DFT results

monoclinic intermetallic Rh4Ni3 (space group Cm, No. 8), 7.5 GPa / r2SCAN / lattice parameter a 8.234 Å / b 3.640 Å / c-axis length 5.771 Å / theoretical density 11.39 g/cm3 / mean nearest-neighbour distance 2.534 Å / minimum first-shell distance around Ni 2.510 Å
Ga4TeSeS2, sheet, uniaxial strain εxx = -0.75%, x ∥ shortest lattice vector / PBEsol / lattice parameter a 3.726 Å / b 6.470 Å / mean nearest-neighbour distance 2.404 Å / separation of the outermost nuclei along the surface normal 5.047 Å / minimum first-shell distance around Te 2.608 Å / maximum first-shell Te–neighbour separation r_max 2.629 Å